{"formula": "Ta-Nb-V-W compound TaNbVW", "case": "slab model of the (110) surface, t ≈ 11 Å, outermost Nb atoms replaced with Hf", "xc": "HSE06", "density of states within about 0.2 eV of the Fermi level [states/eV per atom]": 0.996}
{"formula": "Nb2WVS8", "sg": "Pmm2", "case": "neutral Nb vacancy (site 2 of 2), 24-atom cell", "xc": "PBEsol+DMFT", "largest lasting moment of a d shell in the paramagnet [μB]": 0.347, "largest instantaneous moment of a d shell [μB]": 1.820}
{"formula": "Ti2V4Pd3", "sg": "Fmm2", "xc": "HSEsol", "calculated band gap [eV]": 0.00}
{"formula": "beta-Zn₂V₂O₇", "xc": "r2SCAN", "remark": "doubtful: two programs disagree under PBEsol", "reflectance at 589 nm [%]": 20.43, "extinction coefficient at 193 nm": 1.446}
{"formula": "Ba₂PoMnO₆", "sg": "Fm-3m, #225", "case": "neutral Mn on the Po site, 40-atom supercell", "xc": "PBEsol", "remark": "not the ground state", "net spin moment of the cell [μB]": 15, "largest spin moment on one atom [μB]": 2.716}
{"formula": "(110)-oriented GeTe₂ surface", "sg": "I-42d, #122", "case": "16.4 Å thick layer", "xc": "r2SCAN", "ionization energy [eV]": 5.13}
{"formula": "Ti-W-Co compound Ti₂WCo", "sg": "P4/mmm, #123", "case": "neutral Ti vacancy defect, 32-atom supercell", "xc": "r2SCAN", "remark": "doubtful", "net spin moment of the cell [μB]": 3.128}
{"formula": "RhTeBr", "sg": "C2/m, #12", "xc": "TASK", "remark": "doubtful", "mean electron mass [m_e]": 0.46}
{"formula": "CaYZn4", "sg": "Immm", "case": "(100) surface, 8.8 Å film", "xc": "PBEsol", "work function [eV]": 3.75}
{"formula": "Sr₂FeAs₂O₆", "sg": "C2/m, #12", "xc": "PBEsol", "lattice constant a [Å]": 8.408, "lattice constant b [Å]": 5.838, "lattice constant c [Å]": 6.659}
{"formula": "Nb₆Mo₆Pb₂SiGe", "sg": "R3, #146", "xc": "r2SCAN", "density of states within about 0.4 eV of the Fermi level [states/eV per atom]": 0.439, "energy of mixing from Nb3Mo3PbGe and Nb3Mo3PbSi in the R3 structure [meV/atom]": -0.824}
{"formula": "CrB4", "sg": "Pnnm", "case": "(001) surface, 8.5 Å film", "xc": "PBEsol", "work function [eV]": 4.80}
{"formula": "VTe₂H", "sg": "R3m, #160", "case": "atomically thin sheet, layer count 3", "xc": "rVV10", "electron affinity [eV]": 4.32}
{"formula": "Mo-Ni compound MoNi₈", "sg": "I4/mmm, #139", "xc": "MACE-MPA-0 (machine-learned potential)", "elastic constant C44 [GPa]": 126.5, "Poisson's ratio (Hill average)": 0.306, "longitudinal speed of sound in a polycrystal [km/s]": 6.049, "transverse speed of sound in a polycrystal [km/s]": 3.198, "elastic Debye temperature [K]": 473.2}
{"formula": "Ti₈SiGeC₄S₂", "sg": "Imm2, #44", "xc": "SevenNet-l3i5 (machine-learned potential)", "volume [Å³/atom]": 12.8}
{"formula": "(010)-oriented BiSO₃F surface", "sg": "P2₁/m, #11", "case": "10.6 Å thick layer", "xc": "PBEsol", "mean distance to the nearest neighbour [Å]": 1.773, "distance between the film's outermost nuclei [Å]": 9.473, "shortest distance between two atoms [Å]": 1.507}
{"formula": "Y-In-Sn compound Y₂InSn₂", "sg": "P4/mbm, #127", "case": "(100) surface, 3.9 Å thick layer", "xc": "LDA", "remark": "doubtful", "density of states within about 0.2 eV of the Fermi level [states/eV per atom]": 0.956}
{"formula": "MgGeP2", "sg": "I-42d", "case": "Ag substituting for Mg, 6.25% Ag", "xc": "r2SCAN", "lattice constant a [Å]": 5.775, "lattice constant c [Å]": 10.55, "mean distance from the doped site to its 4 nearest neighbours [Å]": 2.496, "change in volume per atom [%]": -0.294}
{"formula": "Ta-Ni-Al compound TaNi₂Al", "sg": "Fm-3m, #225", "xc": "r2SCAN", "energy of formation [eV/atom]": -0.47}
{"formula": "Pd3Ag2S", "sg": "P4132", "case": "(001) surface, 5.4 Å film", "xc": "PET-OMAD-S (machine-learned potential)", "surface energy [J/m2]": 1.10}
{"formula": "LiIn₂BiSeS", "sg": "Imm2, #44", "xc": "r2SCAN", "shear modulus (Hill average) [GPa]": 15.73, "Young's modulus (Hill average) [GPa]": 41.05, "energy of mixing from LiIn2BiSe2 and LiIn2BiS2 in the I-4m2 structure [meV/atom]": 1.868, "Poisson's ratio (Hill average)": 0.304, "longitudinal speed of sound in a polycrystal [km/s]": 3.228, "transverse speed of sound in a polycrystal [km/s]": 1.712}
{"formula": "calcium zinc aluminum silicide (CaZn₂AlSi)", "sg": "Imm2, #44", "case": "(100) surface, 12.0 Å thick layer", "xc": "HSE06", "density of states within about 0.2 eV of the Fermi level [states/eV per atom]": 0.300}
{"formula": "Ti-Ni-Cu compound TiNi₂Cu", "sg": "P4/mmm, #123", "case": "Pt on the Ni site, Pt doping level: 25%", "xc": "r2SCAN", "density of states within about 0.4 eV of the Fermi level [states/eV per atom]": 0.444}
{"formula": "Co-Pd-Pt-Ni compound CoPd₂Pt₂Ni₄", "sg": "Imm2, #44", "xc": "EAM (force field)", "transverse speed of sound in a polycrystal [km/s]": 2.060, "elastic Debye temperature [K]": 297.2}